Simulation summary

DFT-PBEsol gives BiTaNa2Se6 in R-3, rhombohedral a volume per atom of 25.8 Å3/atom.